Computed values

formula  space group  theory  rigidity modulus [GPa]  elastic modulus (E) [GPa]
α-Ta5Si3  I4/mcm  PBEsol  142  354
CuAlSnS4  Imma  r2SCAN  45  114
AlFe₈  R3̄  r2SCAN  77  201
Al₃Nd₂Si  Pmm2  r2SCAN  58  139
Ti₆ZnN₄  Cmcm  r2SCAN  128  320
beta-CuI  P6₃mc  r2SCAN  16  42
AuScGe  P6₃mc  LDA  54  142
MgCoO2  P21/m  r²SCAN+U  104  261
ScI₂Br  C2/m  r²SCAN+rVV10  8  20
K2ZrGe2O7  C2/c  r2SCAN  42  104
WNiO₄  P2/c  r2SCAN  75  196
Ca2Ir6B  Fm-3m  r2SCAN  91  240